hybrid DFT (HSE06) run on indium gallium zinc oxide (space group P2/m, No. 10), Al–N complex (Al_{Ga}–N_{O}), Ga and Zn ordered in rows, charge +2, spin 1/2, on the O site with 2 Ga and 2 Zn at a mean 1.99 Å, about Cs symmetry, nucleus: In with 6 O at 2.13 to 2.23 Å, 3.02 Å from the atom with the most spin finished: C_Q(¹¹⁵In) = 154 MHz, EFG asymmetry parameter η = 0.44, spin density integrated over the atom's Voronoi cell = -0.001 electrons, site-projected net spin of s character (PAW sphere) = -0.001 electrons, p-orbital spin population in the atom's PAW sphere = -0.002 electrons
rev-vdW-DF2//r²SCAN+rVV10 run on NF3 adsorbed on bare bixbyite Y2O3(111), coverage 0.52 per nm², reacted: split into NOF (with O from the surface, on Y) and 2 × F (on Y), 2 F-N bonds opened (remark: not checked against measurements; other products may be lower) finished: energy change on reactive adsorption of the gas-phase molecule (negative if exothermic) = -6.14 eV
rev-vdW-DF2//r²SCAN+rVV10 run on a-AlF3, reaction Al* + 3 F* + 3 SiCl4(g) → Al vacancy + AlCl3(g) + 3 SiFCl3(g) at a top Al atom (originally bonded to 5 F), 1.39 nm² cell (remark: r2SCAN+rVV10 missed its lab check on which materials etch; one site of one small amorphous model) finished: energy change of the overall reaction per etched atom = 2.97 eV
DFT (PBEsol) run on amorphous SiO2 surface model (OH coverage = 4.1 nm⁻²), band of the O-H stretch of hydrogen-bonded OH bonded to Si (the higher in wavenumber of 2 such; 2 modes per cell) at the reacting site after the step O-H* + SiMe3Cl → O-SiMe3* + HCl, 1.5 nm² cell (remark: not checked against measurements; one small patch, and a learned potential made the glass; the product may have lower forms; rough, from few k-points) finished: absolute IR intensity A per cell (E ∥ surface, both directions summed) = 2200 km/mol
rev-vdW-DF2 run on Zn(C2H5)2(a) → Zn(C2H5)(a) + C2H5(a) on chlorine-precovered rhodium (111) at 6.0 Cl nm⁻², 1.01 nm² cell (remark: this method missed its lab check on clean surfaces' barriers) finished: E_TS − E_IS, with the adsorbed reactant as initial state = 0.06 eV
transition-state theory on optB88-vdW//r²SCAN+rVV10 run on a-Si3N4 surface bearing 4.3 NH2 groups and 4.3 NH groups per nm², reaction [CHO2]* + Mo(CO)6 → [CHO2]Mo(CO)5* + CO at a full inhibitor layer of HCOOH (bound by HCOOH + NH2* → CHO2* + NH3; 4.3 per nm²), 1.16 nm² cell, gas at 10 Pa (remark: not checked against measurements; an unconfirmed saddle; its edge-sharing tetrahedra may be unusually reactive; one patch of a glass that a learned potential made; the slab has a lower form; with estimated vibrations) finished: E_a(from adsorbed state, 250 °C) in the Arrhenius rate law = 1.35 eV, log10 k_fwd (k_fwd in s⁻¹, adsorbed reactant) at 250 °C = 0.0, log10(k_−1/s⁻¹) for the reverse step at 250 °C = 7.3, log10 of the reaction probability at 250 °C = -10.7
RPBE//r²SCAN+rVV10 run on HF/Si(100) at a coverage of 6.8 HF per nm², starting from the clean p(2×2) buckled-dimer surface, removal of one surface atom as SiF4(g), 1.18 nm² cell (remark: not checked against measurements; a rebuilt layer, which a real surface needn't reach; an upper bound) finished: minimum removal energy over the sites sampled, any ligands coming from the surface = 2.13 eV
rev-vdW-DF2 run on clean monoclinic ZrO2(-111), ordered monolayer of the alcohol C18H38O (R-OH → RO* + H*, R = octadecyl, H* on a surface anion), 4.51 molecules per nm², 2 per cell (remark: protons moved, so the layer isn't quite the equation's product) finished: total number of gauche linkages in the tails = 0 per cell, avg. no. of bonds to substrate = 1 per molecule, mean bonding distance between oxygen in the molecule and zirconium in the surface = 2.26 Å
RPBE//rev-vdW-DF2 run on the reaction H2O* + I* → HI* + OH* on Al/Sc-terminated Al3Sc(111) (remark: not checked against measurements) finished: ΔE_r (each adsorbed species calculated separately) = 0.78 eV
transition-state theory on rev-vdW-DF2//r²SCAN+rVV10 run on clean ruthenium (0001) surface, reaction Hf(NMe2)4 → Hf(NMe2)3* + NMe2* (Hf(NMe2)4 = tetrakis(dimethylamido)hafnium) at a full inhibitor layer of ethanol (bound by EtOH → C2H5O* + ½ H2; 5.7 per nm²), 1.57 nm² cell, gas at 10 Pa (remark: not checked against measurements; from a constrained structure, not a true saddle; the final products' energy is unknown; the inhibitors move aside, over an unknown barrier; with estimated vibrations) finished: log10 of the net turnover frequency in s⁻¹ at 150 °C, neglecting competing reactions = -34.4, log10 of the net turnover frequency in s⁻¹ at 250 °C, neglecting competing reactions = -29.1, log10 of the net turnover frequency in s⁻¹ at 350 °C, neglecting competing reactions = -25.5
HSE06 on r²SCAN geometries run on amorphous mixed oxide of indium, gallium and zinc in the atomic proportions 3:1:1, Ga atom (bonded to 4 O; 3.78 Å from the defect) at interstitial H (charge -1; as a hydroxyl; nearest metals Ga at 2.5 Å, In at 2.7 Å, In at 3.0 Å, In at 3.0 Å and In at 3.3 Å) (remark: such values missed their lab check; a learned potential made the glass; it may ionize in a larger cell; metals trap two of the electrons, and in HSE06 such forms are almost never as stable as charge +1; includes a lasting rearrangement of the glass; the sign means little, as η is near 1) finished: ⁷¹Ga QCC (C_Q) = -24.9 MHz
DFT (r2SCAN) run on amorphous Ga-Zn oxide (Ga:Zn = 1:5), O atom (bonded to 4 Zn; to 5 Zn without the defect; 3.42 Å from the defect) at an O vacancy (charge 0; the missing O was bonded to 1 Ga and 2 Zn; nearest metals Ga at 1.6 Å, Zn at 1.6 Å, Zn at 1.7 Å, Zn at 3.2 Å and Ga at 3.3 Å) (remark: such values missed their lab check; a learned potential made the glass) finished: electric quadrupole coupling constant C_Q of the O-17 nucleus = -1.84 MHz, EFG asymmetry parameter η = 0.66
B3LYP-D4/C-PCM run on the aqueous cleavage of the Si-N bond of Si(OH)3-NHSi(OH)3 (a cluster model of silicon nitride) by OH⁻, 3 further explicit waters, etchant at 1 mol/L, associative path (remark: this method missed its lab check; ωB97M-V's Si-N barriers are far below those from measured etch rates) finished: free-energy increase ΔG at 25 °C between the two states identified by ωB97M-V as setting the barrier = 68.3 kJ mol⁻¹
r²SCAN on r²SCAN+rVV10 geometries run on Ir(111) slab with a p(2×2) array of O adatoms in threefold fcc positions (¼ monolayer), surface O atom (bonded to 3 Ir, and to Si of the adsorbate; 0.2 Å above the adsorbate-free surface's top heavy atom) beside reacted SiMe3Cl (split into C3H9Si (on O) and Cl (on Ir)), coverage 0.98 per nm² (remark: other products may be lower) finished: ground-state Bader charge of O = -1.23 e, O Bader charge (core-hole state, incl. hole charge) = -0.85 e
HSE06 on r²SCAN geometries run on arsenic-doped SnO2 (space group P42/mnm) with 6.25% of the tin substituted (1.7×10²¹ dopant atoms/cm³), periodic array of neutral dopants, at the undoped r2SCAN lattice, no spin-orbit coupling (remark: this method missed its lab check) finished: BM shift (undoped host, RBA, same electron density n) = 1.856 eV, optical effective mass of the undoped host in the rigid-band approximation at the same electron concentration = 0.430 mₑ, unscreened plasmon energy of the undoped host at matched electron density in the rigid-band approximation (RBA) = 2.35 eV
r²SCAN+rVV10 run on wurtzite Al0.67Sc0.33N with In on 16.7% of the cation sites, stress-free, one quasi-random Al24Sc16In8N48 cell, lowest unconstrained path found for polarization reversal in 48 formula units finished: volume per cation at the transition state = 24.78 Å³, ratio of lattice constants c/a at the transition state = 1.503, computed band gap (at the transition state) = 2.67 eV
r²SCAN+rVV10 run on clean tungsten (110) surface, reaction [C4H7O]* + Mo(NtBu)2(NMe2)2 → NMe2* + [C4H7O]Mo(NtBu)2(NMe2)* (Mo(NtBu)2(NMe2)2 = bis(tert-butylimido)bis(dimethylamido)molybdenum) at a full inhibitor layer of butanal (bound by butanal → C4H7O* + ½ H2; 4.0 per nm²), less one molecule per cell,, 1.48 nm² cell (remark: not checked against measurements) finished: reaction energy with the products still adsorbed, referenced to the separated reactants = -0.43 eV
r²SCAN+rVV10 run on a-Al2O3 with 7.2 OH groups per nm² after chemisorption of Ru(PhEt)(Et-chd) at a surface O-H site to form O-Ru(PhEt)(Et-chd·H)*, reaction Ru(PhEt)(Et-chd·H)* + H2 → Ru(Et-chd·H)(H2)* + PhEt (with further changes of bonds), 1.11 nm² cell (remark: one patch of a glass that a learned potential made; the slab has a lower form) finished: transition-state Bader charge of the reacting Ru atom = 0.92 e
hybrid DFT (HSE06) run on threefold-coordinated Si atom bonded to two N and one O, close to the Si4O5N2/Si(001) interface, 4.1 Å into the amorphous Si4O5N2 from interface 1, total charge 0, reaction: Si-Cl + H2O → Si-OH + HCl (remark: one path at one site in one model; an end point may not be fully relaxed; the path dips below its start; not checked against measurements) finished: E_a,fwd = 0.73 eV, energy difference between final and initial states, E_f − E_i = -0.04 eV
DFT (r2SCAN) run on antipolar orthorhombic (Pbca) HfO2 with Sc on 6.25% of the cation sites and Nb on 6.25% of the cation sites, stress-free, one quasi-random Hf28Sc2Nb2O64 cell (remark: not checked against measurements) finished: computed band gap (counting any defect levels) = 3.59 eV
binary-encounter-Bethe (BEB) theory on Hartree-Fock orbitals with an ωB97M-V threshold run on gaseous GaMe(OSiMe3), name: methyl(trimethylsiloxo)gallium (remark: not checked against measurements) finished: total electron-impact ionization cross section at 8 eV = 0.0636 Å², total electron-impact ionization cross section at 10 eV = 0.347 Å², total electron-impact ionization cross section at 12 eV = 0.792 Å², total electron-impact ionization cross section at 15 eV = 2.20 Å², total electron-impact ionization cross section at 20 eV = 6.62 Å², total electron-impact ionization cross section at 30 eV = 12.7 Å²
DD-PBE0 run on interstitial O in amorphous In-Zn-O with an In/Zn atomic ratio of 1/2, at a site where it rests at charge 0 as a peroxide ion, with O bonded to In at 2.23 Å, In at 2.32 Å, and O bonded to In at 2.19 Å, In at 2.29 Å, In at 2.41 Å (remark: a learned potential made the glass; not checked against measurements, and a related check on crystals missed; a single hole may be bound too weakly; one site in one model) finished: U_eff = -0.76 eV
DFT (r2SCAN) run on carbon (space group Fd-3m, No. 227), substitutional Sn, in its lowest form at each charge finished: triply degenerate eigenvalue of the elastic dipole tensor (q = 0, > 0 for dilatation of the crystal) = 48.0 eV
DFT (r2SCAN) run on wurtzite gallium mononitride, Tc substituting for Ga, net spin 1 μB at charge +1 and 0 μB at charge 0 (remark: this method missed its lab check) finished: (+/0) donor level above the valence band = 1.97 eV, (+/0) donor level below the conduction band = 0.40 eV
r²SCAN+rVV10 run on 1T-hafnium(IV) sulfide, W substituting for Hf (remark: the spin is unsure) finished: on-site magnetic moment of W in the -1 charge state, integrated over the PAW sphere = 2.06 Bohr magnetons
TASK on r²SCAN geometries run on 4H-SiC:B (P63mc, 0.781% of Si sites, [B] = 3.8×10²⁰ cm⁻³), periodic array of neutral dopants, site beside 4 C (hexagonal), at the undoped r2SCAN lattice, site symmetry 3m, no spin-orbit coupling (remark: the same calculation in HSE06 missed its lab check; another form is close in energy, and other methods may prefer it) finished: computed ΔE_g (undoped host, same hole density, jellium background) = 0.010 eV, m*_h,opt of the undoped host at matched carrier density with jellium compensation = 1.14 mₑ, unscreened plasmon energy of the undoped host at matched hole density in a homogeneous neutralizing background = 0.677 eV
DFT (r2SCAN) run on HfZrO4 (space group Pc), interstitial N, polar orthorhombic phase, Hf and Zr in alternate (001) planes, charge +1 finished: Q_O (Bader, single atom at r = 1.4 Å from the defect centre) = -0.88 e, Q_O (Bader, single atom at r = 1.5 Å from the defect centre) = -0.95 e, Q_Zr (Bader, single atom at r = 2.1 Å from the defect centre) = 2.57 e, Q_Hf (Bader, single atom at r = 2.2 Å from the defect centre) = 2.62 e, Q_O (Bader, single atom at r = 2.4 Å from the defect centre) = -1.30 e, Q_O (Bader, single atom at r = 2.6 Å from the defect centre) = -1.33 e
hybrid DFT (HSE06) run on wurtzite Zn0.67Mg0.33O doped with Na on 4.17% of cation sites and charge-compensated by vacancies on 2.08% of the O sites, stress-free, one quasi-random Zn30Mg16Na2O47 cell (remark: not checked against measurements) finished: unit-cell dimension a = 3.276 Å, unit-cell edge c = 5.191 Å
r²SCAN ΔSCF on HSE06 geometries run on Al2O3/Al0.25Ga0.75N(0001), N atom (bonded to 3 Ga at 1.87 to 1.98 Å and 1 Al at 1.94 Å; 3.2 Å from the defect's centre; 6.1 Å into the Al0.25Ga0.75N from the interface at the N face (000-1) of Al0.25Ga0.75N) at an N vacancy (charge +3; 6.1 Å into the Al0.25Ga0.75N from the interface at the N face (000-1) of Al0.25Ga0.75N) in a stack (remark: atoms' shifts narrowly missed their lab check; one small model of the interface; the glass has partly ordered) finished: ΔBE (N 1s, same atom, with defect minus without) = 1.33 eV
DFT (r2SCAN) run on beta-gallium sesquioxide (space group C2/m, No. 12), Si substituting for Ga, charge +1, at a 4-fold site of Ga, Cs symmetry, local vibrational mode: the 3rd highest of 4 (remark: its lab check passed, but had no case like this; may lie within the host's longitudinal optical band) finished: harmonic frequency ω = 855 cm^-1, wavenumber ν̃ in the harmonic approximation (Si-30 replacing Si-28 on the defect's Si site) = 847 cm^-1
hybrid DFT (HSE06) run on N vacancy with added 2 H near the interface of SiO2 on GaN(1-100), 0.5 Å into the GaN from interface 1 (remark: one site in one model; shallow levels aren't counted; the passivant doesn't stay bonded at the defect; the defect moves or rebonds away from this site; includes a wider rearrangement of the stack) finished: thermodynamically stable charge state for E_F at the GaN valence band maximum = 3 e
ωB97X-D3(BJ) run on prereaction complex for the ligand exchange WO2Cl2(g) + AlI3(g) → WO2ClI(g) + AlClI2(g), singlet finished: interatomic distance R(W-Cl) for the bond cleaved during the reaction = 2.26 Å, Mayer bond order of the reaction's scissile W–Cl bond = 1.13, interatomic distance R(Al-I) for the bond cleaved during the reaction = 2.62 Å, Mayer bond order of the reaction's scissile Al–I bond = 0.63, W–I distance (bond formed in the reaction) = 2.81 Å, MBO of the W–I bond that forms in the reaction = 0.68